Calculated properties

When gamma-TiCu (+2.4% biaxial strain in the (100) plane, other dimensions held) is calculated with GAM, the lowest optical phonon at the zone centre (negative if imaginary) is 175.6 cm⁻¹.

When Na2SnGeCl6 (R3) is calculated with HISS, the lowest optical phonon at the zone centre (negative if imaginary) is 41.19 cm⁻¹.

We ran r2SCAN on LiAs3O8 (C2/m, no. 12) and found that its lowest optical phonon at the zone centre (negative if imaginary) is 39.27 cm⁻¹.

When K3ScBr6 (C2/m) is calculated with r2SCAN, the lowest optical phonon at the zone centre (negative if imaginary) is 13.58 cm⁻¹, the mean electronic relative permittivity is 2.817 and the long-wavelength refractive index (mean over directions) is 1.678.

We ran PBEsol on HgZnSe2 (P3m1) and found that its lowest optical phonon at the zone centre (negative if imaginary) is 18.97 cm⁻¹.

We ran r2SCAN on Al3NP2 (Imm2) and found that its lowest optical phonon at the zone centre (negative if imaginary) is 159.8 cm⁻¹, its mean lattice thermal conductivity at 300 K is 51.76 W/(m K) and its mean lattice thermal conductivity at 300 K with a single isotope of each element is 51.76 W/(m K).

When PtRh2Cd (Cmmm, no. 65) (on the lattice of PtRh2Zn) is calculated with PBEsol, the lowest optical phonon at the zone centre (negative if imaginary) is 77.03 cm⁻¹.

When rhombohedral Sb (R-3m, no. 166) (+2.25% shear strain between [1-100] and [0001]) is calculated with optB88-vdW, the lowest optical phonon at the zone centre (negative if imaginary) is 103.0 cm⁻¹.

We ran PET-OMat-S (machine-learned potential) on TaPt6Al (P4/mmm) and found that its lowest optical phonon at the zone centre (negative if imaginary) is 82.13 cm⁻¹.

We ran r2SCAN on SnPb3Ge4 (P3m1) and found that its lowest optical phonon at the zone centre (negative if imaginary) is 16.03 cm⁻¹.

We ran PET-OMat-S (machine-learned potential) on Co2ZnSn (Fm-3m, no. 225) and found that its lowest optical phonon at the zone centre (negative if imaginary) is 172.0 cm⁻¹.

We ran PBEsol on Ga2S3 (Imm2, no. 44) (+0.5% biaxial strain in the (001) plane) and found that its lowest optical phonon at the zone centre (negative if imaginary) is 77.09 cm⁻¹.